Calculated properties

compound  symmetry  theory  result
V₃TiRh₂  P4mm  PET-OMat-S (machine-learned potential)  elastic constant C44 71.37 GPa; Poisson's ratio (Hill average) 0.364; longitudinal speed of sound in a polycrystal 5.719 km/s; transverse speed of sound in a polycrystal 2.647 km/s; elastic Debye temperature 367.8 K
ScIrGa₅  P4/mmm  PET-OMat-S (machine-learned potential)  elastic constant C44 45.00 GPa; Poisson's ratio (Hill average) 0.310; longitudinal speed of sound in a polycrystal 4.308 km/s; transverse speed of sound in a polycrystal 2.261 km/s; elastic Debye temperature 289.7 K
KLiMgS₂  I4̄m2  PET-OMAD-S (machine-learned potential)  elastic constant C44 3.33 GPa; Poisson's ratio (Hill average) 0.311
CsFeF₆  R3̄m  PBEsol  elastic constant C44 2.75 GPa; largest spin moment on one atom 2.240 μB; Poisson's ratio (Hill average) 0.328; longitudinal speed of sound in a polycrystal 2.394 km/s; transverse speed of sound in a polycrystal 1.212 km/s; elastic Debye temperature 156.5 K